Calculations on 1L AgGaP2S6 (CuInP2S6 prototype) (in a form with no polar shift, on the polar form's lattice) with DFT-LDA (remark: not checked against measurements; it has no polar well) yield a total energy referenced to the polar configuration of 0.0 meV per 10-atom cell.

Calculations on 1L CuInP2Se6 (CuInP2S6 prototype) (at +1% biaxial strain, in a form with the mobile ion in the middle plane, moved towards the other metal, on the polar form's lattice) with DFT-LDA (remark: not checked against measurements) yield a total energy referenced to the polar configuration of 68 meV per 10-atom cell.

With r2SCAN+rVV10, we obtain for 1L CuScP2Se6 (CuInP2S6 prototype) (in a form with no polar shift, on the polar form's lattice) (remark: not checked against measurements) a total energy referenced to the polar configuration of 57.91 meV per 10-atom cell.